Calculated properties

formula; symmetry; system; method; result
Cd4Si3GeP4As4; P1; -; GGA-PBEsol; "hole mass (harmonic mean over directions) 0.159 m_e; energy of mixing from CdSiPAs and CdGePAs in the Cc structure 0.675 meV/atom"
Sr2PdO4; Pbam; -; MACE-MPA-0+D3(BJ) (machine-learned potential); lowest optical phonon at the zone centre (negative if imaginary) 66.30 cm⁻¹
Sc2In3N5; R3m; neutral Sc vacancy (site 2 of 2), 30-atom cell, from the pure elements; r²SCAN; formation energy 10.07 eV
Y2Pt6Al; -; (001) slab, film thickness ~12 Å, plane indexed on the ordered lattice, Cu replacing the outermost Pt atoms; GGA-PBEsol; "mean distance to the nearest neighbour 2.559 Å; height between the outermost atoms 9.530 Å; distance from a replaced site to the nearest atom of the rest of the film 2.434 Å"